First-principles data

formula & symmetry & theory & tuned percentage of short-range HF exchange [%] & spatial spread of the Wannier orbital on which the hybrid functional is tuned [Å²] \\
\hline
fergusonite LuNbO4 & C2/c & an optimally tuned hybrid (PBE-based) & 24.3 & 1.09 \\
chalcopyrite CuAlSe2 & I-42d & an optimally tuned hybrid (PBE-based) & 27.3 & 3.36 \\
O20SnTi9 & C2/m & an optimally tuned hybrid (PBE-based) & 22.5 & 1.05 \\
AlInLi2Te4 & C2 & an optimally tuned hybrid (PBE-based) & 35.8 & 2.84 \\
BiTaO4 & P-1 & an optimally tuned hybrid (PBE-based) & 22.7 & 1.15 \\
Mg2ZnTe3 & Cc & an optimally tuned hybrid (PBE-based) & 39.9 & 2.83 \\
In2O6PbZn & R3 & an optimally tuned hybrid (PBE-based) & 19.8 & 1.17 \\
BaO10Sc2Si3 & P2_1/m & an optimally tuned hybrid (PBE-based) & 33.2 & 0.93 \\
AgAsRb2S4 & P-1 & an optimally tuned hybrid (PBE-based) & 34.3 & 2.93 \\
Li5O5Sb & C2/m & an optimally tuned hybrid (PBE-based) & 30.8 & 0.90 \\
Sr3Al2O6 & I4/mmm & an optimally tuned hybrid (PBE-based) & 30.6 & 1.21 \\
Cd4SeTe3 & Pmm2 & an optimally tuned hybrid (PBE-based) & 33.6 & 3.58 \\
InS3Sb & Pnma & an optimally tuned hybrid (PBE-based) & 23.6 & 2.61 \\
AsCdP & Pna2_1 & an optimally tuned hybrid (PBE-based) & 24.1 & 3.91 \\
BaHfO6SnSr & F-43m & an optimally tuned hybrid (PBE-based) & 25.5 & 1.58 \\
K2SnTe5 & I4/mcm & an optimally tuned hybrid (PBE-based) & 32.5 & 2.89 \\
GeSi7 & P-43m & an optimally tuned hybrid (PBE-based) & 20.7 & 2.13 \\
CuZn2AlS4 & I-42m & an optimally tuned hybrid (PBE-based) & 27.4 & 0.67 \\
β-Ga2O3 & - & an optimally tuned hybrid (PBE-based) & 27.5 & 1.05 \\
zinc-blende GaAs & F-43m & an optimally tuned hybrid (PBE-based) & 25.4 & 3.66 \\